crystal; case; theory; result
TS of the silylation BBr3(g) + Si2Cl6(g) → BBr2SiCl3(g) + SiBrCl3(g); singlet PES; ωB97X-D3(BJ); "r_B–Br (breaking bond) 1.98 Å; MBO of the breaking B–Br bond 1.10; interatomic distance of the Si–Si bond undergoing cleavage 2.72 Å; Mayer bond order of the scissile Si–Si bond 0.44; forming B–Si bond length 2.42 Å; B–Si Mayer bond order (forming bond) 0.42"
the transition state of the gas-phase ligand exchange BBr3 + TiCl4 → BBr2Cl + TiBrCl3; singlet path, step 2 of 2; ωB97X-D3(BJ); "d(B–Br) for the bond broken by the reaction 2.44 Å; B-Br MBO (bond broken on reaction) 0.45; d(Ti–Cl) for the bond broken by the reaction 2.70 Å; Ti-Cl MBO (bond broken on reaction) 0.37; boron–chlorine distance for the bond that the reaction forms 1.82 Å; B-Cl Mayer bond order (bond formed by the reaction) 1.03"
the gas-phase ligand exchange BBr3 + GeH4 → BHBr2 + GeH3Br; -; ωB97X-D3(BJ); "reacting B-Br bond length in reactant 1 1.89 Å; Mayer bond order of the reacting B-Br bond in the first reactant 1.38; Hirshfeld partial charge on the B atom of the first reactant 0.09 e; Ge–H interatomic distance for the bond undergoing reaction in the second reactant 1.53 Å; MBO(Ge–H) for the reacting bond in the second reactant 0.96; q_Hirshfeld(Ge) in reactant 2 0.24 e"